## Si vacancy with added H near the interface of nitrided SiO2 on 4H-SiC(11-20), 2.2 Å deep in the 4H-SiC, measured from interface 1
HSE results
remark: one site in one model; shallow levels aren't counted; the passivant doesn't stay bonded at the defect; the defect moves or rebonds away from this site; includes a wider rearrangement of the stack; its rebonding leaves an atom further out short of a bond; its depth differs with its charge; a broken-symmetry spin state
most stable defect charge state at the valence-band edge of 4H-SiC: 3 e
stable defect charge in the n-type limit (E_F = E_CBM) of 4H-SiC: -3 e